Computed values

rhombohedral C<sub>3</sub>Mo<sub>2</sub>Nb<sub>2</sub> [R-3m, rhombohedral], superlattice, 2/2 stacking by HSE06 → atomic volume 11.8 Å^3/atom
cubic I<sub>6</sub>Rb<sub>2</sub>Zr [Fm-3m, cubic] by LDA (remark: doubtful: it includes the strain energy of another functional's geometry) → ΔH<sub>f</sub> -1.52 eV atom⁻¹